* 2×2 adatom structure of clean Si(111), reaction SiH3CH3(g) → SiH2CH3* + H* (dissociative adsorption; SiH2CH3 goes to the Si rest atom and H to the Si adatom) at an adatom and the nearest rest atom (bare Si and bare Si), 1.54 nm² slab cell: transition-state theory on rev-vdW-DF2//r2SCAN+rVV10 (remark: r2SCAN+rVV10 missed its lab check on barriers) log10 of the rate constant of crossing the barrier in s⁻¹ (from the adsorbed state, 800 °C) 8.3
* H-covered Si(001)-2×1, with its top layer of Ge, reaction H* + H* → H2(g) (recombinative desorption) at the two atoms of one dimer (Ge-H and Ge-H), 2.36 nm² cell: transition-state theory on r2SCAN+rVV10 (remark: this method missed its lab check on barriers) log10 of the rate constant of crossing the barrier in s⁻¹ (400 °C) -2.9, log10 of the rate constant of crossing the barrier in s⁻¹ (600 °C) 0.9, log10 of the rate constant of crossing the barrier in s⁻¹ (800 °C) 3.3, log10 of the rate constant of crossing the barrier in s⁻¹ (1000 °C) 5.0
* amorphous SiO2 surface with 1.4 free OH/nm², etch step (*O)3Si(OH) + HF(g) + HF(g) → (*O)2SiF(OH) + *OH + HF(g) (HF breaking the Si-O back bond, with a second HF as the proton's relay), Si center with Si-O distances of 1.62, 1.64, 1.64 and 1.66 Å before reaction, 1.66 Å bond cleaved, 1.45 nm² simulation cell: transition-state theory on HSE06-D3(BJ)//r2SCAN+rVV10 with a ωB97M-V cluster correction (remark: r2SCAN+rVV10 missed its lab check on barriers; a higher saddle may lie on the way; one patch of a glass that a learned potential made; one site of one small amorphous model; other bonds change too; the surface is metastable, as it has a lower form) log10 of the rate constant of crossing the barrier in s⁻¹ (from the adsorbed state, 25 °C) -12.1, log10 of the rate constant of crossing the barrier in s⁻¹ (from the adsorbed state, 250 °C) -1.9, log10 of the rate constant of crossing the barrier in s⁻¹ (from the adsorbed state, 600 °C) 3.4
* β-Si3N4(0001) (NH2: 6.0 nm⁻², NH: 6.0 nm⁻²), etch step (*N)2(*NH)Si(SH) + HF(g) + H2O(g) → (*N)2(*NH)SiF + H2O(g) + H2S(g) (HF replacing SH, with H2O as the proton's relay), periodic slab with a lateral area of 1.50 nm²: transition-state theory on RPBE//r2SCAN+rVV10 (remark: r2SCAN+rVV10 missed its lab check on barriers; a barrierless path may exist; a higher saddle may lie on the way; a lower adsorbed state, with the proton already passed, may exist) log10 of the rate constant of crossing the barrier in s⁻¹ (from the adsorbed state, 25 °C) -19.7, log10 of the rate constant of crossing the barrier in s⁻¹ (from the adsorbed state, 250 °C) -5.9, log10 of the rate constant of crossing the barrier in s⁻¹ (from the adsorbed state, 600 °C) 1.5
* hydroxylated α-Al2O3 substrate, (0001) face, bridging OH site density 15.3 nm⁻², reaction O-H* + AlEt3 → O-AlEt2* + C2H6 (first ligand exchange), 1.37 nm² slab cell: transition-state theory on rev-vdW-DF2//r2SCAN+rVV10 (remark: r2SCAN+rVV10 missed its lab check on barriers; a higher saddle may lie on the way) log10 of the rate constant of crossing the barrier in s⁻¹ (from the adsorbed state, 100 °C) 5.4, log10 of the rate constant of crossing the barrier in s⁻¹ (from the adsorbed state, 200 °C) 6.9, log10 of the rate constant of crossing the barrier in s⁻¹ (from the adsorbed state, 300 °C) 7.9, log10 of the rate constant of crossing the barrier in s⁻¹ (from the adsorbed state, 400 °C) 8.6